DFT (r2SCAN) run on rock salt GaN with Be on 8.33% of the cation sites and Ge on 8.33% of the cation sites, stress-free, one quasi-random Ga40Be4Ge4N48 cell (remark: not checked against measurements) finished: a lattice parameter = 4.210 angstrom